Simulation summary

- InSb (F-43m) with Bi on 6.25% of the Sb sites (9.0×10²⁰ cm⁻³), periodic array of neutral dopants, at the undoped r2SCAN+rVV10 lattice, site symmetry -43m: DFT-r2SCAN (remark: not checked against measurements) mean NN distance d_NN of Bi 2.878 Å, distance of Bi from the ideal lattice position 0.00 Å, average bond length of the replaced host atom before doping 2.824 Å